First-principles data

r²SCAN shifted to the HSE06 gap predicts that NpRb$_2$O$_4$ (space group I4/mmm) has a direct-transition absorption onset at α = 1 × 10⁴ cm⁻¹ of 4.31 eV, a calculated absorption threshold measured from the band-gap energy of 0.84 eV, a direct-transition absorption onset at α = 10 × 10⁴ cm⁻¹ of 4.38 eV, a coefficient of direct absorption for 589 nm light of 0.00 per μm and a photovoltaic efficiency limit of a 0.5 μm film from direct optical transitions of 0.0 %.

r²SCAN+rVV10 shifted to the HSE06 gap gives C$_9$H$_7$Cl$_2$NO (space group P$\bar{1}$) a direct-transition absorption onset at α = 1 × 10⁴ cm⁻¹ of 2.91 eV, a calculated absorption threshold measured from the band-gap energy of 0.21 eV, a direct-transition absorption onset at α = 10 × 10⁴ cm⁻¹ of 3.05 eV, a coefficient of direct absorption for 589 nm light of 0.00 per μm and a photovoltaic efficiency limit of a 0.5 μm film from direct optical transitions of 5.4 %.

r²SCAN+rVV10 shifted to the HSE06 gap gives Cs$_2$N$_3$Cl (space group P4/mbm) a direct-transition absorption onset at α = 1 × 10⁴ cm⁻¹ of 5.54 eV, a calculated absorption threshold measured from the band-gap energy of 0.36 eV, a direct-transition absorption onset at α = 10 × 10⁴ cm⁻¹ of 5.88 eV, a coefficient of direct absorption for 589 nm light of 0.00 per μm and a photovoltaic efficiency limit of a 0.5 μm film from direct optical transitions of 0.0 %.

r²SCAN+U shifted to the HSE06 gap gives langasite-type NbFe$_3$Ba$_3$Si$_2$O$_{14}$ a direct-transition absorption onset at α = 1 × 10⁴ cm⁻¹ of 4.27 eV, a calculated absorption threshold measured from the band-gap energy of 0.25 eV, a direct-transition absorption onset at α = 10 × 10⁴ cm⁻¹ of 4.56 eV, a coefficient of direct absorption for 589 nm light of 0.00 per μm and a photovoltaic efficiency limit of a 0.5 μm film from direct optical transitions of 0.0 %.

r²SCAN+rVV10 shifted to the HSE06 gap gives MgN$_2$H$_6$Cl$_2$ (space group C2/m) a direct-transition absorption onset at α = 1 × 10⁴ cm⁻¹ of 6.43 eV, a calculated absorption threshold measured from the band-gap energy of 0.06 eV, a direct-transition absorption onset at α = 10 × 10⁴ cm⁻¹ of 7.56 eV, a coefficient of direct absorption for 589 nm light of 0.00 per μm and a photovoltaic efficiency limit of a 0.5 μm film from direct optical transitions of 0.0 %.

r²SCAN shifted to the HSE06 gap gives NaBO$_2$ (space group R$\bar{3}$c) a direct-transition absorption onset at α = 1 × 10⁴ cm⁻¹ of 6.92 eV, a calculated absorption threshold measured from the band-gap energy of 0.87 eV, a direct-transition absorption onset at α = 10 × 10⁴ cm⁻¹ of 8.67 eV, a coefficient of direct absorption for 589 nm light of 0.00 per μm and a photovoltaic efficiency limit of a 0.5 μm film from direct optical transitions of 0.0 %.

r²SCAN+U shifted to the HSE06 gap predicts that UBaNaCl$_6$ (space group P$\bar{3}$1c) has a direct-transition absorption onset at α = 1 × 10⁴ cm⁻¹ of 3.38 eV, a calculated absorption threshold measured from the band-gap energy of 0.03 eV, a direct-transition absorption onset at α = 10 × 10⁴ cm⁻¹ of 3.71 eV, a coefficient of direct absorption for 589 nm light of 0.00 per μm and a photovoltaic efficiency limit of a 0.5 μm film from direct optical transitions of 1.8 %.

r²SCAN+rVV10 shifted to the HSE06 gap gives N$_2$H$_8$S$_2$O$_8$ (space group P2$_1$/c) a direct-transition absorption onset at α = 1 × 10⁴ cm⁻¹ of 6.33 eV, a calculated absorption threshold measured from the band-gap energy of 0.03 eV, a direct-transition absorption onset at α = 10 × 10⁴ cm⁻¹ of 7.29 eV, a coefficient of direct absorption for 589 nm light of 0.00 per μm and a photovoltaic efficiency limit of a 0.5 μm film from direct optical transitions of 0.0 %.

r²SCAN+rVV10 shifted to the HSE06 gap predicts that C$_{17}$H$_{12}$BrNO (space group P$\bar{1}$) has a direct-transition absorption onset at α = 1 × 10⁴ cm⁻¹ of 3.53 eV, a calculated absorption threshold measured from the band-gap energy of 0.01 eV, a direct-transition absorption onset at α = 10 × 10⁴ cm⁻¹ of 3.60 eV, a coefficient of direct absorption for 589 nm light of 0.00 per μm and a photovoltaic efficiency limit of a 0.5 μm film from direct optical transitions of 1.1 %.

r²SCAN shifted to the HSE06 gap predicts that CaSnP$_2$O$_8$ (space group P$\bar{3}$) has a direct-transition absorption onset at α = 1 × 10⁴ cm⁻¹ of 6.09 eV, a calculated absorption threshold measured from the band-gap energy of 0.33 eV, a direct-transition absorption onset at α = 10 × 10⁴ cm⁻¹ of 6.78 eV, a coefficient of direct absorption for 589 nm light of 0.00 per μm and a photovoltaic efficiency limit of a 0.5 μm film from direct optical transitions of 0.0 %.

r²SCAN+U+rVV10 shifted to the HSE06 gap gives CoCl$_2$·2H$_2$O (space group C2/m) a direct-transition absorption onset at α = 1 × 10⁴ cm⁻¹ of 4.94 eV, a calculated absorption threshold measured from the band-gap energy of 0.36 eV, a direct-transition absorption onset at α = 10 × 10⁴ cm⁻¹ of 6.14 eV, a coefficient of direct absorption for 589 nm light of 0.00 per μm and a photovoltaic efficiency limit of a 0.5 μm film from direct optical transitions of 0.0 %.

r²SCAN shifted to the HSE06 gap predicts that RbNa2BO3 (space group Pmmn) has a direct-transition absorption onset at α = 1 × 10⁴ cm⁻¹ of 5.83 eV, a calculated absorption threshold measured from the band-gap energy of 0.98 eV, a direct-transition absorption onset at α = 10 × 10⁴ cm⁻¹ of 7.30 eV, a coefficient of direct absorption for 589 nm light of 0.00 per μm and a photovoltaic efficiency limit of a 0.5 μm film from direct optical transitions of 0.0 %.

r²SCAN shifted to the HSE06 gap gives LaSbF$_8$ (space group P2$_1$/m) a direct-transition absorption onset at α = 1 × 10⁴ cm⁻¹ of 6.81 eV, a calculated absorption threshold measured from the band-gap energy of 0.38 eV, a direct-transition absorption onset at α = 10 × 10⁴ cm⁻¹ of 8.47 eV, a coefficient of direct absorption for 589 nm light of 0.00 per μm and a photovoltaic efficiency limit of a 0.5 μm film from direct optical transitions of 0.0 %.

r²SCAN shifted to the HSE06 gap predicts that MgSrH$_4$ (space group Cmc2$_1$) has a direct-transition absorption onset at α = 1 × 10⁴ cm⁻¹ of 4.43 eV, a calculated absorption threshold measured from the band-gap energy of 0.73 eV, a direct-transition absorption onset at α = 10 × 10⁴ cm⁻¹ of 4.85 eV, a coefficient of direct absorption for 589 nm light of 0.00 per μm and a photovoltaic efficiency limit of a 0.5 μm film from direct optical transitions of 0.0 %.

r²SCAN shifted to the HSE06 gap gives MgS (space group P63mc) a direct-transition absorption onset at α = 1 × 10⁴ cm⁻¹ of 4.56 eV, a calculated absorption threshold measured from the band-gap energy of 0.04 eV, a direct-transition absorption onset at α = 10 × 10⁴ cm⁻¹ of 5.45 eV, a coefficient of direct absorption for 589 nm light of 0.00 per μm and a photovoltaic efficiency limit of a 0.5 μm film from direct optical transitions of 0.0 %.

r²SCAN+rVV10 shifted to the HSE06 gap predicts that Tl2CdBr3F (space group Immm) has a direct-transition absorption onset at α = 1 × 10⁴ cm⁻¹ of 3.59 eV, a calculated absorption threshold measured from the band-gap energy of 0.32 eV, a direct-transition absorption onset at α = 10 × 10⁴ cm⁻¹ of 4.37 eV, a coefficient of direct absorption for 589 nm light of 0.00 per μm and a photovoltaic efficiency limit of a 0.5 μm film from direct optical transitions of 0.8 %.

r²SCAN shifted to the HSE06 gap gives HgTl$_2$F$_4$ (space group Cmmm) a direct-transition absorption onset at α = 1 × 10⁴ cm⁻¹ of 3.74 eV, a calculated absorption threshold measured from the band-gap energy of 0.84 eV, a direct-transition absorption onset at α = 10 × 10⁴ cm⁻¹ of 4.21 eV, a coefficient of direct absorption for 589 nm light of 0.00 per μm and a photovoltaic efficiency limit of a 0.5 μm film from direct optical transitions of 0.3 %.

r²SCAN+U shifted to the HSE06 gap predicts that Tl3UCl7 (space group P1) has a direct-transition absorption onset at α = 1 × 10⁴ cm⁻¹ of 3.66 eV, a calculated absorption threshold measured from the band-gap energy of 0.72 eV, a direct-transition absorption onset at α = 10 × 10⁴ cm⁻¹ of 4.84 eV, a coefficient of direct absorption for 589 nm light of 0.00 per μm and a photovoltaic efficiency limit of a 0.5 μm film from direct optical transitions of 1.7 %.

r²SCAN+rVV10 shifted to the HSE06 gap gives LiNH$_7$B (space group Pnma) a direct-transition absorption onset at α = 1 × 10⁴ cm⁻¹ of 7.42 eV, a calculated absorption threshold measured from the band-gap energy of 0.04 eV, a direct-transition absorption onset at α = 10 × 10⁴ cm⁻¹ of 8.23 eV, a coefficient of direct absorption for 589 nm light of 0.00 per μm and a photovoltaic efficiency limit of a 0.5 μm film from direct optical transitions of 0.0 %.

r²SCAN shifted to the HSE06 gap gives hexagonal SmPO$_4$ (remark: 4f levels left out) a direct-transition absorption onset at α = 1 × 10⁴ cm⁻¹ of 7.56 eV, a calculated absorption threshold measured from the band-gap energy of 0.45 eV, a direct-transition absorption onset at α = 10 × 10⁴ cm⁻¹ of 7.81 eV, a coefficient of direct absorption for 589 nm light of 0.00 per μm and a photovoltaic efficiency limit of a 0.5 μm film from direct optical transitions of 0.0 %.

r²SCAN shifted to the HSE06 gap predicts that NpScO$_3$ (space group Pnma) has a direct-transition absorption onset at α = 1 × 10⁴ cm⁻¹ of 3.19 eV, a calculated absorption threshold measured from the band-gap energy of 0.09 eV, a direct-transition absorption onset at α = 10 × 10⁴ cm⁻¹ of 3.26 eV, a coefficient of direct absorption for 589 nm light of 0.00 per μm and a photovoltaic efficiency limit of a 0.5 μm film from direct optical transitions of 2.8 %.

r²SCAN shifted to the HSE06 gap gives Au$_2$CuF$_{12}$ (space group C2/c) a direct-transition absorption onset at α = 1 × 10⁴ cm⁻¹ of 3.20 eV, a calculated absorption threshold measured from the band-gap energy of 0.02 eV, a direct-transition absorption onset at α = 10 × 10⁴ cm⁻¹ of 4.07 eV, a coefficient of direct absorption for 589 nm light of 0.00 per μm and a photovoltaic efficiency limit of a 0.5 μm film from direct optical transitions of 1.6 %.

r²SCAN+U shifted to the HSE06 gap gives FeCdNa$_2$Cl$_6$ (space group P1) a direct-transition absorption onset at α = 1 × 10⁴ cm⁻¹ of 4.53 eV, a calculated absorption threshold measured from the band-gap energy of 0.87 eV, a direct-transition absorption onset at α = 10 × 10⁴ cm⁻¹ of 5.00 eV, a coefficient of direct absorption for 589 nm light of 0.00 per μm and a photovoltaic efficiency limit of a 0.5 μm film from direct optical transitions of 0.1 %.

r²SCAN shifted to the HSE06 gap predicts that ZnMg$_2$Tl$_3$F$_9$ (space group P$\bar{3}$m1) has a direct-transition absorption onset at α = 1 × 10⁴ cm⁻¹ of 5.28 eV, a calculated absorption threshold measured from the band-gap energy of 0.14 eV, a direct-transition absorption onset at α = 10 × 10⁴ cm⁻¹ of 5.39 eV, a coefficient of direct absorption for 589 nm light of 0.00 per μm and a photovoltaic efficiency limit of a 0.5 μm film from direct optical transitions of 0.0 %.

r²SCAN+U shifted to the HSE06 gap gives Ba3FeRhO6 (space group R-3c) a direct-transition absorption onset at α = 1 × 10⁴ cm⁻¹ of 3.04 eV, a calculated absorption threshold measured from the band-gap energy of 0.04 eV, a direct-transition absorption onset at α = 10 × 10⁴ cm⁻¹ of 3.40 eV, a coefficient of direct absorption for 589 nm light of 0.00 per μm and a photovoltaic efficiency limit of a 0.5 μm film from direct optical transitions of 4.1 %.

r²SCAN+rVV10 shifted to the HSE06 gap predicts that PSe (space group P21/c) has a direct-transition absorption onset at α = 1 × 10⁴ cm⁻¹ of 3.01 eV, a calculated absorption threshold measured from the band-gap energy of 0.10 eV, a direct-transition absorption onset at α = 10 × 10⁴ cm⁻¹ of 3.19 eV, a coefficient of direct absorption for 589 nm light of 0.00 per μm and a photovoltaic efficiency limit of a 0.5 μm film from direct optical transitions of 4.5 %.

r²SCAN shifted to the HSE06 gap gives LiLuW2O8 (space group P2/c) a direct-transition absorption onset at α = 1 × 10⁴ cm⁻¹ of 5.28 eV, a calculated absorption threshold measured from the band-gap energy of 0.17 eV, a direct-transition absorption onset at α = 10 × 10⁴ cm⁻¹ of 5.33 eV, a coefficient of direct absorption for 589 nm light of 0.00 per μm and a photovoltaic efficiency limit of a 0.5 μm film from direct optical transitions of 0.0 %.

r²SCAN+rVV10 shifted to the HSE06 gap predicts that NpNa$_2$KI$_6$ (space group R3) has a direct-transition absorption onset at α = 1 × 10⁴ cm⁻¹ of 4.63 eV, a calculated absorption threshold measured from the band-gap energy of 1.02 eV, a direct-transition absorption onset at α = 10 × 10⁴ cm⁻¹ of 4.76 eV, a coefficient of direct absorption for 589 nm light of 0.00 per μm and a photovoltaic efficiency limit of a 0.5 μm film from direct optical transitions of 0.1 %.

r²SCAN shifted to the HSE06 gap predicts that Ti$_3$WP$_6$O$_{24}$ (space group R3) has a direct-transition absorption onset at α = 1 × 10⁴ cm⁻¹ of 3.99 eV, a calculated absorption threshold measured from the band-gap energy of 0.04 eV, a direct-transition absorption onset at α = 10 × 10⁴ cm⁻¹ of 4.33 eV, a coefficient of direct absorption for 589 nm light of 0.00 per μm and a photovoltaic efficiency limit of a 0.5 μm film from direct optical transitions of 0.0 %.

r²SCAN shifted to the HSE06 gap gives MgMnPa2O8 (space group C2) a direct-transition absorption onset at α = 1 × 10⁴ cm⁻¹ of 3.18 eV, a calculated absorption threshold measured from the band-gap energy of 0.09 eV, a direct-transition absorption onset at α = 10 × 10⁴ cm⁻¹ of 3.62 eV, a coefficient of direct absorption for 589 nm light of 0.00 per μm and a photovoltaic efficiency limit of a 0.5 μm film from direct optical transitions of 2.9 %.

r²SCAN+U shifted to the HSE06 gap gives NiZnP$_2$O$_7$ (space group P2$_1$/c) a direct-transition absorption onset at α = 1 × 10⁴ cm⁻¹ of 5.84 eV, a calculated absorption threshold measured from the band-gap energy of 0.17 eV, a direct-transition absorption onset at α = 10 × 10⁴ cm⁻¹ of 7.20 eV, a coefficient of direct absorption for 589 nm light of 0.00 per μm and a photovoltaic efficiency limit of a 0.5 μm film from direct optical transitions of 0.0 %.

r²SCAN+U shifted to the HSE06 gap gives MoBaRbF$_6$ (space group P$\bar{3}$1c) a direct-transition absorption onset at α = 1 × 10⁴ cm⁻¹ of 5.94 eV, a calculated absorption threshold measured from the band-gap energy of 1.87 eV, a direct-transition absorption onset at α = 10 × 10⁴ cm⁻¹ of 8.22 eV, a coefficient of direct absorption for 589 nm light of 0.00 per μm and a photovoltaic efficiency limit of a 0.5 μm film from direct optical transitions of 0.0 %.